First-principles data

Task: estimate the r²SCAN result for Pt8Al (I4/mmm).
Answer: mean Pt Bader volume 16.3 Å^3 and mean Al Bader volume 4.7 Å^3